Simulation summary

Ni<sub>2</sub>Al<sub>3</sub> thermal ALD (surface: Al-terminated Ni<sub>2</sub>Al<sub>3</sub>(10-11), pulse 1: Ni(iPr-dad)2, pulse 2: AlH(CH<sub>3</sub>)<sub>2</sub>), doses: 10 Pa for 2 s then 100 Pa for 10 s, with 5 s purges, iPr-dad: 1,4-diisopropyl-1,4-diazabutadiene; a mean-field microkinetic model on RPBE//rev-vdW-DF2 (worse than guessing on published processes) (remark: this model missed its lab check; the precursor already loosens a ligand as it lands; the model has no sink for the precursor's carbon, so any that stays limits growth; the cycles deposit an excess of the co-reactant's metal, with solid C favoured; the co-reactant alone keeps depositing its own metal); net growth per cycle (GPC) of Al at 400 °C: 8600 atoms/nm²; net growth per cycle (GPC) of Ni at 400 °C: 0.00 atoms/nm²
thermal ALD of CuAl on Al/Cu-terminated η2-CuAl(001) (axes b < c < a) from Cu(hfac)(cod), then Al(CH3)3, then H2, doses: 10 Pa for 2 s then 100 Pa for 10 s then 100 Pa for 10 s, with 5 s purges, cod: 1,5-cyclooctadiene, hfac: hexafluoroacetylacetonate; a mean-field microkinetic model on rev-vdW-DF2 (worse than guessing on published processes) (remark: this model missed its lab check; the precursor already loosens a ligand as it lands; the model has no sink for the precursor's carbon, so any that stays limits growth; saturation is unsure, as dense layers rebuild the surface; no growth of CuAl, with solid Al2O3 favoured; that may be false, as this functional puts deposition too far uphill); net growth per cycle (GPC) of Al at 100 °C: 0.00 atoms/nm²; net growth per cycle (GPC) of Cu at 100 °C: 0.00 atoms/nm²; net growth per cycle (GPC) of Al at 200 °C: 0.00 atoms/nm²; net growth per cycle (GPC) of Cu at 200 °C: 0.00 atoms/nm²; net growth per cycle (GPC) of Al at 300 °C: 0.025 atoms/nm²; net growth per cycle (GPC) of Cu at 300 °C: 0.012 atoms/nm²
thermal ALD of NiAl on Al-terminated NiAl(100) from Ni(dmap)2, then AlH3(N(CH3)3), doses: 10 Pa for 2 s then 100 Pa for 10 s, with 5 s purges, dmap: 1-dimethylamino-2-propoxide; a mean-field microkinetic model on optB88-vdW//rev-vdW-DF2 (worse than guessing on published processes) (remark: this model missed its lab check; growth from the precursor alone may be false; the precursor already loosens a ligand as it lands; the model has no sink for the precursor's carbon, so any that stays limits growth; saturation is unsure, as dense layers rebuild the surface; unlimited, CVD-like growth from an endless supply of gas, off the film's composition, with solid Al2O3 favoured; the amount may depend on the film's assumed reach; the co-reactant alone keeps depositing its own metal; not yet steady); net growth per cycle (GPC) of Al at 400 °C: 1e+07 atoms/nm²; net growth per cycle (GPC) of Ni at 400 °C: 41000 atoms/nm²
thermal RuAl ALD (substrate: Al/Ru-terminated RuAl(110), first pulse: RuCl4, second pulse: Al(CH3CH(CH2)CH3)3), doses: 10 Pa for 2 s then 100 Pa for 10 s, with 5 s purges; a mean-field microkinetic model on optB88-vdW//rev-vdW-DF2 (worse than guessing on published processes) (remark: this model missed its lab check; growth from the precursor alone may be false; unlimited, CVD-like growth from an endless supply of gas, off the film's composition, with solid C favoured; the amount may depend on the film's assumed reach); net growth per cycle (GPC) of Al at 400 °C: 36 atoms/nm²; net growth per cycle (GPC) of Ru at 400 °C: 18 atoms/nm²
thermal ALD of ZrAl<sub>3</sub> on Al-terminated D0₂₃-ZrAl<sub>3</sub>(110) from ZrCl<sub>4</sub>, then Al(CH<sub>3</sub>)<sub>3</sub>, then H<sub>2</sub>, doses: 10 Pa for 2 s then 100 Pa for 10 s then 100 Pa for 10 s, with 5 s purges; a mean-field microkinetic model on optB88-vdW//rev-vdW-DF2 (worse than guessing on published processes) (remark: this model missed its lab check; saturation is unsure, as dense layers rebuild the surface; growth, with solid C favoured; the amount may depend on the film's assumed reach; the co-reactant alone keeps depositing its own metal); net growth per cycle (GPC) of Al at 400 °C: 6.4 atoms/nm²; net growth per cycle (GPC) of Zr at 400 °C: 2.1 atoms/nm²
thermal ALD of CuAl2 on Al-terminated θ-CuAl2(001) from [Cu(Me-amd)]2, then Al(N(CH3)2)3, then H2, doses: 10 Pa for 2 s then 100 Pa for 10 s then 100 Pa for 10 s, with 5 s purges, Me-amd: N,N'-dimethylacetamidinate; a mean-field microkinetic model on rev-vdW-DF2 (worse than guessing on published processes) (remark: this model missed its lab check; growth from the precursor alone may be false; the precursor already loosens a ligand as it lands; the model has no sink for the precursor's carbon, so any that stays limits growth; saturation is unsure, as dense layers rebuild the surface; unlimited, CVD-like growth from an endless supply of gas, off the film's composition, with solid C favoured; not yet steady); net growth per cycle (GPC) of Al at 300 °C: 0.00 atoms/nm²; net growth per cycle (GPC) of Cu at 300 °C: 75 atoms/nm²